First-principles data

crystal & system & theory & result \\
\hline
an isolated pair of neutral Sc and Se atoms & lowest electronic state found, positive if the Se end is positive & scalar-relativistic r2SCAN & electric dipole moment at an internuclear distance of 0.6 Å -2.45 D; electric dipole moment at an internuclear distance of 0.7 Å -3.59 D; electric dipole moment at an internuclear distance of 0.8 Å -3.10 D; electric dipole moment at an internuclear distance of 0.9 Å -2.59 D; electric dipole moment at an internuclear distance of 1 Å -0.03 D; electric dipole moment at an internuclear distance of 1.1 Å -0.77 D \\
gaseous Mo(OOH)F5 & - & ωB97X-D3(BJ) & permanent dipole moment 1.56 D \\